Zr2RuGa3 (space group P6_3/mmc) by r²SCAN -> theoretical density 8.17 g/cc, E_hull (compound itself excluded from the hull) 26 meV/atom, crystal binding energy relative to isolated atoms 5.02 eV atom⁻¹, electronic DOS g(E_F) 0.53 per eV per atom
Ti8Mo2Ir (space group C2/m) by r²SCAN -> theoretical density 7.17 g/cc, E_hull (compound itself excluded from the hull) 24 meV/atom, crystal binding energy relative to isolated atoms 5.34 eV atom⁻¹, electronic DOS g(E_F) 0.99 per eV per atom
ZnBeGe2N4 (space group I-4) by r²SCAN -> theoretical density 5.59 g/cc, E_hull (compound itself excluded from the hull) 38 meV/atom, crystal binding energy relative to isolated atoms 4.54 eV atom⁻¹
chalcopyrite CuBSe2 by r2SCAN+rVV10 -> theoretical density 5.76 g/cc, E_hull (compound itself excluded from the hull) 33 meV/atom, crystal binding energy relative to isolated atoms 4.14 eV atom⁻¹
RbWOBr4 (space group C2) by r2SCAN+rVV10 -> theoretical density 5.20 g/cc, E_hull (compound itself excluded from the hull) 1 meV/atom, crystal binding energy relative to isolated atoms 3.94 eV atom⁻¹
SrPd6As4 (space group P-6m2) by r²SCAN -> theoretical density 8.96 g/cc, E_hull (compound itself excluded from the hull) 51 meV/atom, crystal binding energy relative to isolated atoms 3.99 eV atom⁻¹, electronic DOS g(E_F) 0.51 per eV per atom
Ba5In2O2 (space group C2/m) by r2SCAN+rVV10 -> theoretical density 5.12 g/cc, E_hull (compound itself excluded from the hull) 59 meV/atom, crystal binding energy relative to isolated atoms 3.95 eV atom⁻¹, electronic DOS g(E_F) 0.43 per eV per atom
Ta2ReSeS5 (space group Cm) by r²SCAN -> theoretical density 7.24 g/cc, E_hull (compound itself excluded from the hull) -3 meV/atom, crystal binding energy relative to isolated atoms 5.56 eV atom⁻¹, electronic DOS g(E_F) 0.36 per eV per atom
NbRhGe (space group Pnma) by r²SCAN -> theoretical density 9.65 g/cc, E_hull (compound itself excluded from the hull) -109 meV/atom, crystal binding energy relative to isolated atoms 5.91 eV atom⁻¹, electronic DOS g(E_F) 0.20 per eV per atom
LaRu2GeN (space group Cmcm) by r²SCAN -> theoretical density 8.72 g/cc, E_hull (compound itself excluded from the hull) 16 meV/atom, crystal binding energy relative to isolated atoms 5.75 eV atom⁻¹, electronic DOS g(E_F) 0.46 per eV per atom
LiMg6GaO8 (space group Fm-3m) by r²SCAN -> theoretical density 3.96 g/cc, E_hull (compound itself excluded from the hull) 4 meV/atom, crystal binding energy relative to isolated atoms 5.12 eV atom⁻¹
AlGeSe (space group R-3m) by r2SCAN+rVV10 -> theoretical density 4.08 g/cc, E_hull (compound itself excluded from the hull) 12 meV/atom, crystal binding energy relative to isolated atoms 4.08 eV atom⁻¹
URuGa5 (space group P4/mmm) by r²SCAN -> theoretical density 9.03 g/cc, E_hull (compound itself excluded from the hull) -3 meV/atom, crystal binding energy relative to isolated atoms 4.14 eV atom⁻¹, electronic DOS g(E_F) 0.54 per eV per atom
Y5CuTe4 (space group I4/m) by r²SCAN -> theoretical density 5.94 g/cc, E_hull (compound itself excluded from the hull) 35 meV/atom, crystal binding energy relative to isolated atoms 4.65 eV atom⁻¹, electronic DOS g(E_F) 0.32 per eV per atom
Zr6Ga2C (space group P2_1/c) by r²SCAN -> theoretical density 6.50 g/cc, E_hull (compound itself excluded from the hull) 98 meV/atom, crystal binding energy relative to isolated atoms 5.78 eV atom⁻¹, electronic DOS g(E_F) 0.79 per eV per atom
celsian (BaAl2Si2O8) by r²SCAN -> theoretical density 3.37 g/cc, E_hull (compound itself excluded from the hull) -50 meV/atom, crystal binding energy relative to isolated atoms 6.45 eV atom⁻¹ [measured: density = 3.37 g/cm³ (celsian, from specific gravity)]
MgAs2O6 (space group P-31m) by r²SCAN -> theoretical density 5.00 g/cc, E_hull (compound itself excluded from the hull) -49 meV/atom, crystal binding energy relative to isolated atoms 4.49 eV atom⁻¹
Zr3CoGa3 (space group Cmcm) by r²SCAN -> theoretical density 7.22 g/cc, E_hull (compound itself excluded from the hull) 73 meV/atom, crystal binding energy relative to isolated atoms 4.90 eV atom⁻¹, electronic DOS g(E_F) 0.54 per eV per atom
CaCu2Al3 (space group P6/mmm) by r²SCAN -> theoretical density 4.06 g/cc, E_hull (compound itself excluded from the hull) -9 meV/atom, crystal binding energy relative to isolated atoms 3.80 eV atom⁻¹, electronic DOS g(E_F) 0.25 per eV per atom
BaZrTeO6 (space group P-31c) by r²SCAN -> theoretical density 5.15 g/cc, E_hull (compound itself excluded from the hull) 12 meV/atom, crystal binding energy relative to isolated atoms 5.54 eV atom⁻¹
GdScS3 (space group Pnma) by r²SCAN -> theoretical density 4.60 g/cc, E_hull (compound itself excluded from the hull) -3 meV/atom, crystal binding energy relative to isolated atoms 5.67 eV atom⁻¹
fcc Ir (space group Fm-3m), without spin polarization by r²SCAN -> theoretical density 22.47 g/cc, crystal binding energy relative to isolated atoms 7.12 eV atom⁻¹, electronic DOS g(E_F) 0.873 per eV per atom [measured: Ir (Fm-3m): cohesive energy = 159 kcal/mol (300 K); Ir (fcc, Fm-3m): density = 22.42 g/cm³ (293 K)]
NaZn2GaSe4 (space group I-42m) by r2SCAN+rVV10 -> theoretical density 4.61 g/cc, E_hull (compound itself excluded from the hull) 54 meV/atom, crystal binding energy relative to isolated atoms 3.16 eV atom⁻¹
SrPdIn (space group Pnma) by GGA-PBEsol -> theoretical density 7.10 g/cc, E_hull (compound itself excluded from the hull) -17 meV/atom, electronic DOS g(E_F) 0.51 per eV per atom